Calculated properties

Formula  Symmetry  System  Method  Displacement of W from the lattice site [Å]
3C-SiC  F4̄3m  substitutional W impurity at the Si site, neutral, 2 unpaired electrons  DFT-r2SCAN  0.00